Computed values

We ran DFT (r2SCAN) on (101̄0) cleavage with Sb replacing N atoms at the fracture plane in aluminum nitride (P6₃mc) (B4 structure, planar density of antimony atoms 1.62/nm², equivalent to 1 in 4 primitive cells of the plane, zero net cell charge, atomic layers 1.79 Å apart at the cleavage plane, each half ending in Al and N) (remark: not checked against measurements; may depend on the slab's thickness) and found that its change in the relaxed work of separation per Sb atom (its segregation energy from the crystal to the new surface, negative if it embrittles) is -6.85 eV, its relative change in the relaxed work of separation (from the pure crystal's) is -36.7 % and its relaxed work of separation (both faces together) is 3.07 J/m².